First-principles data

* (101) surface of α-cristobalite SiO$_2$ with a single-silanol density of 4.9 nm⁻², Bi atom (in C6H18BiClSbSi2; bonded to Cl and Sb, and to O of the surface) of the adsorbed product of the step O-BiCl2* + Sb(SiMe3)3 → O-BiCl(Sb(SiMe3)2)* + SiMe3Cl (earlier: BiCl3 binds at O-H and loses Cl as HCl), coverage 0.61 per nm²: r2SCAN ΔSCF on r2SCAN+rVV10 geometries (remark: its lab check passed, but had no case like this; its calibration, in a metal, may not carry over; the product may have lower forms; less sure, as electrons probably drifted into a level that the hole pulls down) Bi 4f7/2 binding energy (referenced to the vacuum level of the adsorbate-free surface, calibrated to one measured line) 164.51 eV